Simulation summary

At the PBEsol level, rhombohedral SnZn2SiO6 (No. 146) (fixed Zn2SnGeO6 cell) shows a calculated smallest direct gap of 1.568 eV. At the rVV10 level, tetragonal XeF4 (xenon(IV) fluoride) (No. 87) (4 GPa) (remark: without LO-TO splitting) shows a highest zone-center phonon of 499 cm-1. According to PBEsol, monoclinic Al4Co4NbTaTi2 (No. 8) (+3% (001) biaxial strain, out-of-plane dimension fixed) has a density of states within about 0.4 eV of the Fermi level of 0.813 states/eV per atom, an energy relative to the unstrained cell of 27.85 meV/atom and a mean in-plane stress, positive in tension of 10.39 GPa. At the HISS level, tetragonal ZnHgCaSi2 (No. 119) shows a calculated band gap of 0.00 eV. According to r²SCAN, omega-phase titanium (under uniaxial strain of +1% in the [0001] direction, other dimensions fixed) has a mean Fermi velocity of 2.201 10⁵ m/s, an energy relative to the unstrained cell of 1.468 meV/atom and a uniaxial stress, positive in tension of 2.622 GPa. At the MACE-MPA-0 (machine-learned potential) level, tetragonal AlAg6Co (No. 123) ((001) biaxial strain, ε = +1.5%) shows a volume of 16.9 Å³/atom. At the PBEsol level, Ti3PtSi4 (Pm) (+1.5% uniaxial strain along [001], other dimensions held) shows a density of states within about 0.2 eV of the Fermi level of 0.640 states/eV per atom, an energy relative to the unstrained cell of 1.545 meV/atom and a uniaxial stress, positive in tension of 2.529 GPa. At the r²SCAN+D4 level, rhombohedral AuSr2P (No. 160) shows a hole mass (harmonic mean over directions) of 1.637 m_e. According to r²SCAN, orthorhombic AlGaIn2Sb4 (No. 38) ((001) biaxial strain, ε = +1%) has a lattice constant a of 4.541 Å, a lattice constant b of 9.073 Å, a lattice constant c of 12.58 Å, a density of 5.212 g/cm³, a mean distance to the nearest neighbour of 2.729 Å and a shortest distance from Sb to its first shell of neighbours of 2.694 Å. At the SevenNet-l3i5 (machine-learned potential) level, orthorhombic GaSnH5 (No. 71) shows a volume of 11.6 Å³/atom. At the LDA level, Ca6IrO (P-31m) (remark: doubtful: the average over energy may be far from the value at the Fermi level itself, and can even change the other way) shows a density of states within about 0.2 eV of the Fermi level of 0.646 states/eV per atom. According to HSE06, orthorhombic Pb3Mg2Se3S2 (No. 44) (+1.5% uniaxial strain parallel to [100]) has a lattice constant a of 4.112 Å, a lattice constant b of 5.911 Å, a lattice constant c of 20.64 Å, a density of 6.430 g/cm³, a mean distance to the nearest neighbour of 2.787 Å and a shortest distance from Pb to its first shell of neighbours of 2.849 Å.